DFT results

r²SCAN predicts that an In atom (bonded to 6 O; 3.86 Å from the defect) at an O vacancy holding one H (charge +1; as H on metal; the missing O was bonded to 2 Ga and 1 Zn; nearest metals Ga at 1.8 Å, Zn at 1.8 Å, Ga at 2.9 Å, Zn at 3.8 Å and Ga at 3.9 Å) in amorphous form of InGaZnO₄ (remark: such values missed their lab check, which had only other elements; a learned potential made the glass) has a nuclear quadrupole interaction constant C_Q(¹¹⁵In) of 95 MHz and an electric field gradient asymmetry parameter of 0.46. LAK on r²SCAN geometries gives an In atom (bonded to 6 O at 2.11 to 2.40 Å) in amorphous In-Ga-Zn oxide (In:Ga:Zn = 2:2:1) (defect-free, quenched sample 3) (remark: such values missed their lab check, which had only other elements; a learned potential made the glass) a nuclear quadrupole interaction constant C_Q(¹¹⁵In) of -236 MHz. LAK on r²SCAN geometries gives an In atom (bonded to 5 O and 1 H; to 5 O without the defect; 2.16 Å from the defect) at interstitial H (charge -1; as H on metal; nearest metals Ga at 1.6 Å, In at 2.2 Å, Ga at 3.0 Å, Zn at 3.0 Å and Ga at 3.3 Å) in amorphous mixed oxide of indium, gallium and zinc in the atomic proportions 2:3:1 (remark: such values missed their lab check, which had only other elements; a learned potential made the glass; usually not the lowest form at this charge; includes a lasting rearrangement of the glass) a nuclear quadrupole interaction constant C_Q(¹¹⁵In) of 190 MHz. r²SCAN predicts that an In atom (with a share of the trapped electrons; neighbours O at 2.16, 2.23, 2.24, 2.31 and 2.34 Å; nearest metal In at 2.96 Å; 2.6 Å from the defect) at interstitial H (charge -1; as a hydroxyl; nearest metals Zn at 2.4 Å, Zn at 2.4 Å, In at 2.6 Å, In at 2.7 Å and In at 2.9 Å) in amorphous mixed oxide of indium, gallium and zinc in the atomic proportions 3:1:2 (remark: such values missed their lab check, which had only other elements; a learned potential made the glass; the structure isn't a minimum in HSE06; it may ionize in a larger cell; metals trap two of the electrons, and in HSE06 such forms are almost never as stable as charge +1; includes a lasting rearrangement of the glass) has a nuclear quadrupole interaction constant C_Q(¹¹⁵In) of -93 MHz and an electric field gradient asymmetry parameter of 0.78. r²SCAN with semicore states gives an In atom (bonded to 5 O at 2.05 to 2.40 Å) in amorphous In2O3 (defect-free, quenched sample 2) (remark: such values missed their lab check, which had only other elements; a learned potential made the glass; the sign means little, as η is near 1) a nuclear quadrupole interaction constant C_Q(¹¹⁵In) of -230 MHz. HSE06 on r²SCAN geometries predicts that an In atom (bonded to 6 O; 3.35 Å from the defect) at interstitial H (charge +1; as a hydroxyl; nearest metals Zn at 2.4 Å, In at 2.6 Å, Ga at 2.7 Å, In at 3.1 Å and In at 3.1 Å) in amorphous mixed oxide of indium, gallium and zinc in the atomic proportions 3:1:1 (remark: such values missed their lab check, which had only other elements; a learned potential made the glass) has a nuclear quadrupole interaction constant C_Q(¹¹⁵In) of 186 MHz. r²SCAN with semicore states predicts that an In atom (bonded to 6 O at 2.08 to 2.51 Å) in amorphous In-Ga oxide (In:Ga = 3:1) (defect-free, quenched sample 4) (remark: such values missed their lab check, which had only other elements; a learned potential made the glass) has a nuclear quadrupole interaction constant C_Q(¹¹⁵In) of -165 MHz. r²SCAN with semicore states predicts that an In atom (bonded to 6 O at 2.08 to 2.44 Å) in amorphous mixed oxide of indium, gallium and zinc in the atomic proportions 1:2:1 (undefected host, quenched structure no. 2) (remark: such values missed their lab check, which had only other elements; a learned potential made the glass) has a nuclear quadrupole interaction constant C_Q(¹¹⁵In) of 178 MHz. r²SCAN gives an In atom (bonded to 5 O; to 6 O without the defect; 2.16 Å from the defect) at an O vacancy holding one H (charge -1; as H on metal; the missing O was bonded to 3 In and 1 Zn; nearest metals In at 1.9 Å, In at 2.2 Å, In at 2.2 Å, In at 2.4 Å and Zn at 2.9 Å) in amorphous mixed oxide of indium, gallium and zinc in the atomic proportions 4:2:3 (remark: such values missed their lab check, which had only other elements; a learned potential made the glass; it may ionize in a larger cell; metals trap two of the electrons, and in HSE06 such forms are almost never as stable as charge +1) a nuclear quadrupole interaction constant C_Q(¹¹⁵In) of -344 MHz and an electric field gradient asymmetry parameter of 0.52. r²SCAN predicts that an In atom (bonded to 5 O; 3.10 Å from the defect) at interstitial H (charge -1; as a hydroxyl; nearest metals In at 2.6 Å, Zn at 2.6 Å, In at 2.7 Å, Zn at 2.7 Å and In at 2.8 Å) in amorphous In-Ga-Zn oxide (In:Ga:Zn = 5:1:6) (remark: such values missed their lab check, which had only other elements; a learned potential made the glass; the structure isn't a minimum in HSE06; it may ionize in a larger cell; metals trap two of the electrons, and in HSE06 such forms are almost never as stable as charge +1) has a nuclear quadrupole interaction constant C_Q(¹¹⁵In) of 175 MHz and an electric field gradient asymmetry parameter of 0.14. r²SCAN predicts that an In atom (bonded to 5 O; 2.51 Å from the defect) at an O vacancy (charge 0; the missing O was bonded to 2 In and 2 Zn; nearest metals Zn at 1.6 Å, Zn at 1.9 Å, In at 2.1 Å, In at 2.5 Å and Ga at 3.4 Å) in amorphous mixed oxide of indium, gallium and zinc in the atomic proportions 2:1:1 (remark: such values missed their lab check, which had only other elements; a learned potential made the glass) has a nuclear quadrupole interaction constant C_Q(¹¹⁵In) of -157 MHz and an electric field gradient asymmetry parameter of 0.48. HSE06 on r²SCAN geometries predicts that an In atom (bonded to 5 O; to 4 O without the defect; 2.90 Å from the defect) at interstitial H (charge -1; as a hydroxyl; nearest metals In at 2.6 Å, In at 2.6 Å, In at 2.8 Å, In at 2.9 Å and In at 3.0 Å) in amorphous mixed oxide of indium, gallium and zinc in the atomic proportions 10:1:1 (remark: such values missed their lab check, which had only other elements; a learned potential made the glass; it may ionize in a larger cell; metals trap two of the electrons, and in HSE06 such forms are almost never as stable as charge +1; includes a lasting rearrangement of the glass) has a nuclear quadrupole interaction constant C_Q(¹¹⁵In) of 109 MHz.